DFT-r2SCAN gives Mnᵢ diffusion in anatase titanium(IV) oxide (triply positive, unpaired electrons: 4) an E_mig for 3D diffusion of 0.95 eV.
DFT-HSE06 gives vacancy-assisted diffusion of substitutional niobium on zirconium sites in monoclinic zirconium oxide (triply negative) an E_m along [0 0 1] of 3.18 eV and a highest saddle-point energy for solute jumps of 3.18 eV.
DFT-HSE06 gives Znᵢ diffusion in zinc-blende boron monoarsenide (net charge 0) (remark: In r2SCAN a form with the displaced host atom further from the guest, or the host further rearranged, lies up to 0.3 eV below the lowest compact form) an E_mig for 3D diffusion of 0.77 eV.
RPA+ on HSE06's orbitals predicts that Geᵢ diffusion in bixbyite indium sesquioxide (doubly positive) (remark: this method missed its lab check) has a barrier to long-range migration in 3D of 0.85 eV.
DFT-HSE06 gives Nᵢ diffusion in bulk 2H-molybdenum(IV) sulfide (net charge 0, unpaired electrons: 1) (remark: this method missed its lab check) a migration energy within the (0 0 1) plane of 2.31 eV.
CCSD(T) embedded in RPA+ gives V migration by the interstitial mechanism in SnO2 (rutile, charge +3, unpaired electrons: 2) (remark: this method missed its lab check) an E_m along [0 0 1] of 0.89 eV.
HSE06 on a learned potential's paths predicts that silver vacancy (Va_{Ag}) diffusion in AgH₃C₅O₃S [P-1] (ion charge: 1, path: the easiest) has an E_mig of 0.71 eV.
RPA+ on r²SCAN's orbitals gives Sbᵢ diffusion in zinc-blende gallium monoarsenide (singly positive) a barrier to long-range migration in 3D of 0.88 eV.
DFT-HSE06 gives vacancy-assisted diffusion of substitutional lithium on zinc sites in wurtzite zinc monoxide (triply negative) (remark: The guest and the vacancy have formal charges of one sign, so they may repel, and be kept together only by the definition; this method missed its lab check) a migration energy within the (0 0 1) plane of 1.10 eV.
HSE06 on a learned potential's paths predicts that Znᵢ diffusion in zinc aluminate spinel [Fd-3m] (ion charge: 2, path: the easiest) has an E_mig of 0.32 eV.
DFT-r2SCAN predicts that Kᵢ diffusion in α-quartz germanium oxide (singly positive) has an E_m along [0 0 1] of 0.24 eV and an upper bound on the 3D migration barrier of 1.47 eV.
DFT-r2SCAN predicts that Crᵢ diffusion in 4H-carborundum (net charge 0) (remark: At the highest saddle the closed shell isn't the lowest electronic state; If the spin changes on the way, to 2 unpaired electrons, the barrier in r2SCAN in the smaller cell could be as low as 3.01 eV; If the spin changes on the way, to 4 unpaired electrons, the barrier in r2SCAN could be as low as 2.60 eV; If the spin changes on the way, to 4 unpaired electrons, the barrier in HSE06 could be as low as 2.50 eV; this method missed its lab check) has a migration energy within the (0 0 1) plane of 3.33 eV.